Computed values

Calculations on Ca$_2$MgPt$_2$ [No. 15] with DFT-r2SCAN yield a principal component of the electric field gradient at the platinum site of -33.3 ×10²¹ V/m² and an EFG asymmetry parameter η at the Pt site of 0.25.